Computed values

formula	case	theory	remark	electron affinity (EA) [eV]
GeSb2Te4	atomically thin sheet	PW91	doubtful	4.32
CrPSe4	atomically thin sheet, biaxial in-plane strain ε = +2.4%	GGA-PBEsol	-	5.19
Zn3CdBr8	atomically thin sheet	GGA-PBEsol	-	3.53
Ge2MoCrTe6	atomically thin sheet, biaxial in-plane strain ε = -1%	GGA-PBEsol	-	4.84
TlGaSSe	atomically thin sheet	DFT-LDA	doubtful	5.31
TiSnTeSSe2	atomically thin sheet, biaxial in-plane strain ε = +2%	HSE	doubtful: the step to a band edge, which was taken from another method's bands, may not hold here	5.71
Sn2BiPCl2	atomically thin sheet	HSE06@PBE	doubtful	3.85
VSeTe	atomically thin sheet, biaxial in-plane strain ε = +0.5%	GGA-PBE	-	5.04
GaSe	sheet, on the lattice of GaTe	GGA-PBE	-	5.26
Pt2SSe3	atomically thin sheet, biaxial in-plane strain ε = +2%	DFT-LDA	doubtful	4.33
Pb2Sn2I7Br	atomically thin sheet	HSE	doubtful	3.87
Bi2Sb4Se6Te3	atomically thin sheet, biaxial in-plane strain ε = +1.2%	GGA-PBE	-	4.96
Al2SeS	atomically thin sheet, biaxial in-plane strain ε = +3%	r²SCAN	-	3.87
Hf2Pt2Se3S5	sheet, +0.75% biaxial strain in its plane	GGA-PBE	-	4.71
ZrHf3S8	atomically thin sheet, in the ZrPb3S8 lattice	PBE+rVV10L	-	5.07
SnGeSSe3	atomically thin sheet	revPBE	doubtful	5.50